First-principles data

Crystal	Symmetry	Case	Functional	Remark	Formation energy per atom [eV atom⁻¹]	observed
zirconium disilicide	Fm3̄m	-	PBEsol	doubtful: it includes the strain energy of another functional's geometry	0.18	ZrSi2 (Cmcm): formation enthalpy = -159 kJ/mol (298 K)
RuPdTiSi6	P3m1	-	MACE-MPA-0 (machine-learned potential)	-	-0.26	-
NbWTe4	P-3m1	-	rev-vdW-DF2	-	-0.24	-
palladium aluminum germanide (Pd₉Al₂Ge)	P3̄m1	-	SevenNet-l3i5 (machine-learned potential)	-	-0.54	-
ordered Ta₀.₇₅Nb₀.₂₅Se₂	-	freestanding sheet	MACE-MPA-0 (machine-learned potential)	-	-0.80	-
Na3NbO8	I-42m	-	SCAN	doubtful: it includes the strain energy of another functional's geometry	-1.54	-
W₄PCl	P4mm	-	PBE	doubtful: it includes the strain energy of another functional's geometry	0.10	-
strontium barium osmium oxide (SrBaOsO₄)	I4mm	-	PBE	doubtful: it includes the strain energy of another functional's geometry	-1.98	-